DFT results

Compound	Space group	Case	Theory	Result
CaZrP(001) surface	No. 129	7.7 Å thick film	HSE06	density of states within about 0.2 eV of the Fermi level 0.207 states/eV per atom
SrReO3(001) surface	No. 12	12.5 Å thick film	LDA	work function 3.80 eV